Calculated properties

MgCuYTe₃ (P2₁/m), free holes
functional: HSE06 with spin–orbit coupling
thermoelectric power at 900 K and a carrier density of 1e+18 cm⁻³: 506 uV/K
thermoelectric power at 900 K and a carrier density of 1e+19 cm⁻³: 374 uV/K
thermoelectric power at 900 K and a carrier density of 1e+20 cm⁻³: 189 uV/K
thermoelectric power at 900 K and a carrier density of 1e+21 cm⁻³: 60 uV/K